DFT results

hybrid DFT (HSE06) run on NiIn2 in I4/mcm, on the lattice of IrIn2 finished: electronic density of states near the Fermi level (within about 0.2 eV) = 0.409 states/eV per atom
DFT (r2SCAN) run on monoclinic SrCa5P3At3 in Cm, monoclinic, at a pressure of 3 GPa finished: lowest optical-branch frequency at the BZ center (negative for an imaginary mode) = 59.34 cm^-1, average high-frequency dielectric constant = 5.931, mean long-wavelength refractive index = 2.435